Simulation summary

Crystal	Case	Functional	Remark	Adsorption energy before reaction (negative if bound) [eV]	Overall reaction energy, from the separated reactants to the product [eV]
clean Si(001)-(2×1) surface	reaction SiH2Cl2(g) → SiHCl2* + H* (dissociative adsorption) at the two atoms of one dimer (bare Si and bare Si), lateral cell area of 2.36 nm²	HSE06-D3(BJ)//r2SCAN+rVV10	not checked against measurements	-0.53	-2.50